DFT results

We ran r²SCAN on TcSn2Zr12SiO32 [P1] (remark: the magnetic order is undecided) and found that its net spin moment is 0.1 μ_B/atom.